- Bi2CdPdO6 (R3): vdW-DF3-opt2 ferroelectric double-well depth -20.5 meV atom⁻¹, energy barrier for polarization reversal 69.7 meV atom⁻¹
- Li3YF6 (R3): r²SCAN, an upper bound ferroelectric double-well depth -10.7 meV atom⁻¹, energy barrier for polarization reversal 23.3 meV atom⁻¹
- Pb2DyTaO6 (C2/c): r²SCAN, an upper bound ferroelectric double-well depth 0.0 meV atom⁻¹, energy barrier for polarization reversal 0.0 meV atom⁻¹
- AgTmS2 (I4_1md): r²SCAN+rVV10 ferroelectric double-well depth 2.7 meV atom⁻¹, energy barrier for polarization reversal 2.7 meV atom⁻¹
- Cs2Li3Br5 (C2/m): r²SCAN+rVV10 ferroelectric double-well depth 0.0 meV atom⁻¹, energy barrier for polarization reversal 0.0 meV atom⁻¹
- LaAs2 (P1): r²SCAN+rVV10, an upper bound ferroelectric double-well depth 59.5 meV atom⁻¹, energy barrier for polarization reversal 59.5 meV atom⁻¹
- massicot (PbO): r²SCAN+rVV10, an upper bound ferroelectric double-well depth 0.0 meV atom⁻¹, energy barrier for polarization reversal 0.0 meV atom⁻¹
- AgCd2IO6 (R3): r²SCAN, an upper bound ferroelectric double-well depth 11.1 meV atom⁻¹, energy barrier for polarization reversal 23.0 meV atom⁻¹
- HF·H2O (P3): r²SCAN+rVV10 ferroelectric double-well depth 17.3 meV atom⁻¹, energy barrier for polarization reversal 17.3 meV atom⁻¹
- NaTi2SbO6 (R3): r²SCAN, an upper bound ferroelectric double-well depth 86.4 meV atom⁻¹, energy barrier for polarization reversal 86.4 meV atom⁻¹
- NbI2Cl3 (C222_1): r²SCAN+rVV10, an upper bound ferroelectric double-well depth 0.0 meV atom⁻¹, energy barrier for polarization reversal 0.0 meV atom⁻¹
- Sr3TiNb4O15 tungsten bronze (P4bm): r²SCAN, an upper bound ferroelectric double-well depth 4.3 meV atom⁻¹, energy barrier for polarization reversal 4.3 meV atom⁻¹
- Bi2CdZnO6 (R3): vdW-DF3-opt2 ferroelectric double-well depth 46.2 meV atom⁻¹
- NbI3Cl2 (Imm2): r²SCAN+rVV10, an upper bound ferroelectric double-well depth 79.0 meV atom⁻¹, energy barrier for polarization reversal 79.0 meV atom⁻¹
- Hg2IF3 (Cm): r²SCAN+D4 ferroelectric double-well depth 15.6 meV atom⁻¹
- BiClF2 (Cm): vdW-DF-cx ferroelectric double-well depth 116.8 meV atom⁻¹, energy barrier for polarization reversal 116.8 meV atom⁻¹